First-principles data

At the BLYP level, NiRu3Si8 [Pm-3m, #221] (remark: doubtful: it includes the strain energy of another functional's geometry) shows an energy of formation of -0.07 eV per atom.